MoSSe bilayer sliding from AbA BcB to AbA CaC stacking, lower layer Se-Mo-S and upper layer S-Mo-Se from the bottom, anion sites in capitals, lowest plane first, at a biaxial strain of -2%
functional: DFT (LDA)
remark: the same calculation in r2SCAN+rVV10 missed its lab check
FK-model width of a shear domain boundary: 3.67 nm

bilayer of WSiGeN4 (N-Si-N-W-N-Ge-N from the bottom) on WSiGeN4 (N-Ge-N-W-N-Si-N from the bottom) sliding from AbBcBbA BcCaCcB to AbBcBbA CaAbAaC stacking, atomic planes listed from the bottom, A/B/C for anions and a/b/c for cations
functional: rev-vdW-DF2
remark: the same calculation in r2SCAN+rVV10 missed its lab check
FK-model width of a shear domain boundary: 6.83 nm

a bilayer of GaSe-type GaInSe2 (Se-Ga-In-Se from the bottom) on GaSe-type GaInSe2 (Se-In-Ga-Se from the bottom) sliding from AbbA BccB to AbbA CaaC stacking, sites lettered from the bottom, anions in capitals
functional: rev-vdW-DF2
remark: the same calculation in r2SCAN+rVV10 missed its lab check; sensitive to the choice of valence shells
FK-model width of a shear domain boundary: 3.62 nm

antiparallel bilayer CdI₂-type ZnCl₂, sliding AbC AcB → AbC BaC, atomic planes listed from the bottom, A/B/C for anions and a/b/c for cations
functional: optB86b-vdW
remark: the same calculation in r2SCAN+rVV10 missed its lab check
FK-model width of a shear domain boundary: 3.15 nm

a bilayer of PtSSe (Se-Pt-S from the bottom) on PtSSe (S-Pt-Se from the bottom) sliding from AbC AcB to AbC BaC stacking, sites lettered from the bottom, anions in capitals
functional: optB86b-vdW
remark: the same calculation in r2SCAN+rVV10 missed its lab check; sensitive to the choice of valence shells
FK-model width of a shear domain boundary: 2.98 nm